DFT results

- Ta₃Fe₅B₂ (P4/mbm, #127): DFT (PBE) total magnetic moment per atom 0.0 μB/atom
- paraelectric hexagonal yttrium manganate, AFM, alternating (0001) planes: DFT (PBEsol) D_calc 5.184 g/cc, average distance from each atom to its closest neighbor 1.976 Å; vs measured: YMnO3 (hexagonal, P63cm): density 5.14 g/cm³ (single crystal)
- Zr₄CrC₂N₃ (I4/mmm, #139): DFT (PBEsol) E_form -1.3 eV atom⁻¹
- Pb₅SnS₃Se₃ (Cm, #8): LDA (VWN) (remark: doubtful: the gap is so narrow that the bands may be crossed or inverted) computed band-gap energy 0.0 eV